Calculated properties

formula, symmetry, theory, density of electronic states g(E) within roughly 0.4 eV on either side of the Fermi level [states/eV per atom]
La3RuBi, "R3m, #160", MS-B86bl, 0.850